According to LAK on r2SCAN geometries, an In atom (bonded to 6 O; 3.49 Å from the defect) at interstitial H (charge +1; as a hydroxyl; nearest metals Ga at 2.5 Å, Ga at 2.6 Å, Ga at 2.6 Å, In at 2.8 Å and In at 2.9 Å) in amorphous indium gallium oxide with an atomic In:Ga ratio of 2:1 (remark: such values missed their lab check, which had only other elements; a learned potential made the glass) has a ¹¹⁵In nuclear quadrupole coupling constant (C_Q) of -155 MHz. According to ωB97M-V//ωB97X-D3(BJ), the gas-phase dissociation MoCpMe2⁺ → MoMe2⁺ + Cp (remark: not checked against measurements; a ground state's spin is unsure) has a dissociation energy (T = 0 K) of 4.42 eV. According to transition-state theory on r2SCAN+rVV10, the reaction O-H* + HfCpCl3 → O-HfCl3* + CpH (HfCpCl3 = trichloro(cyclopentadienyl)hafnium) on hydroxylated ZrO$_2$(-111) in the monoclinic phase, with 4.5 bridging OH/nm² (1.33 nm² periodic slab, gas held at 10 Pa) (remark: this method missed its lab check on sticking probabilities; a higher saddle may lie on the way; includes a rearrangement of the surface) has an Arrhenius activation energy at 250 °C, relative to the adsorbed state of 0.97 eV, a log10 of the forward prefactor in s⁻¹ at 250 °C, with the adsorbed state as the initial state of 13.5 and a log k (base 10, k in s⁻¹) for the surface reaction from the adsorbed state at 250 °C of 4.2. At the r2SCAN+rVV10 level, rutile-phase TiO$_2$ doped substitutionally with 1 Ba in place of Ti and interstitially with 2 H per 8 formula units (stress-free Cm structure, most stable atomic arrangement found, ideal rutile cell setting (a ≤ b)) (remark: not checked against measurements; the rutile cell is partly reconstructed; undoped rutile TiO2 comes out much too soft; includes local shifts around the defects) shows a site-averaged Ti polar displacement δ$_a$ of 0.009 Å, a mean polar displacement Δ_Ti along b of 0.017 Å, a mean Ti polar displacement along the c axis of 0.000 Å and an ionic polarization calculated from formal charges of 5.8 μC/cm2. At the LDA level, TiO$_2$ (anatase, 8 f.u.) with Ti partially replaced by 1 In and 1 Ta (most stable configuration found, cell and ions fully relaxed, P-42m symmetry, ideal anatase axes (a ≤ b)) (remark: the same calculation in PBEsol on the r2SCAN+rVV10 structure missed its lab check; its symmetry isn't settled) shows an aa component of the electronic dielectric tensor of 6.27, a relative permittivity at optical frequencies for E ∥ b of 6.27 and a clamped-ion dielectric constant in the c direction of 5.68. According to LAK on r2SCAN geometries, an In atom (neighbours O at 2.11, 2.16, 2.16, 2.22, 2.26 and 2.28 Å; nearest metal Zn at 2.97 Å; 5.42 Å from the defect) at an O vacancy (charge +1; the missing O was bonded to 1 In and 2 Zn; nearest metals Zn at 1.7 Å, Zn at 2.0 Å, In at 2.4 Å, In at 3.4 Å and Zn at 3.6 Å) in amorphous indium zinc oxide with an atomic In:Zn ratio of 1:1 (remark: not checked against measurements; a learned potential made the glass; the structure isn't a minimum in HSE06; it may ionize in a larger cell; the isotropic part lacks core polarization; this form is never the stable one in HSE06) has an isotropic ¹¹⁵In HFCC of 42.9 MHz, a ¹¹⁵In hyperfine coupling tensor principal component (smallest in magnitude) of 41.1 MHz, a principal ¹¹⁵In hyperfine coupling constant of intermediate magnitude of 41.3 MHz and a principal ¹¹⁵In hyperfine coupling constant of greatest magnitude of 46.2 MHz. According to r2SCAN, interstitial Cu in rhombohedral BaTiO3 in R3m (remark: the spin is unsure; a lower state may be missing) has a number of unpaired electrons in the +3 charge state of 0.0, a number of unpaired electrons in the +2 charge state of 1, a number of unpaired electrons in the +1 charge state of 0.0 and a Cu site-projected magnetic moment inside the PAW augmentation sphere, defect charge +2 of 0.53 μ_B. According to PBEsol, the band of the Mo-F stretch of F bonded to Mo (one mode per cell) at the reacting site after the step MoF6 → MoF5* + F* on uncovered (0001) face of ruthenium (A$_{cell}$ = 1.0 nm²) (remark: such values missed their lab check in r2SCAN+rVV10; the product may have lower forms) has a harmonic frequency of 676 cm^-1. According to HSE06 on r2SCAN geometries, an In atom (bonded to 6 O; 2.86 Å from the defect) at interstitial H (charge -1; as H on metal; nearest metals In at 2.1 Å, In at 2.2 Å, In at 2.2 Å, In at 2.9 Å and Zn at 2.9 Å) in amorphous In-Ga-Zn oxide (In:Ga:Zn = 5:1:6) (remark: such values missed their lab check, which had only other elements; a learned potential made the glass; usually not the lowest form at this charge) has a ¹¹⁵In nuclear quadrupole coupling constant (C_Q) of -212 MHz. According to RPBE//rev-vdW-DF2, *CH$_2$CCH$_2$ → *CH$_2$CCH + *H over Cu(111) (remark: the reactant is unbound in this method, so this means little) has an activation energy (E$_a$) relative to the adsorbed reactant state of 1.17 eV. At the PBE0-D3(BJ)/SMD//B3LYP-D4 with no outer waters level, the reaction of [Ni(H$_2$O)$_6$]²⁺ with NH$_2$OH in water to give [Ni(NH$_2$OH)(H$_2$O)$_5$]²⁺ and H$_2$O (ligand, in any protonation state: hydroxylamine) (remark: the same calculation in ωB97M-V/SMD missed its lab check; the method's mean absolute error on like measurements is 8.8 log units) shows a base-10 logarithm of the binding constant K at 25 °C of 3.8. According to rev-vdW-DF2, SiH/CoSi$_2$(111) (Si-terminated) has a shortest bond from adsorbate Si to surface Si of 2.47 Å, a shortest interfacial Si–Co bond, adsorbate Si to surface Co of 2.50 Å and a length of the Si–H bond in the adsorbed state of 1.49 Å.